Task: estimate the r2SCAN+rVV10 result for a surface O atom (bonded to 3 Al; 3.7 Å below the adsorbate-free surface's top heavy atom) beside intact adsorbed AlEt3 on amorphous Al2O3 surface with F at an areal density of 7.2 atoms/nm² (0.90 nm⁻² coverage) (remark: one small patch, and a learned potential made the glass; the surface is metastable, as it has a lower form; partly dissociated, with a bond stretched by over 18%; a bond of the surface opens).
Answer: shortest bond length O-Al 1.78 Å and longest bond length O-Al 1.86 Å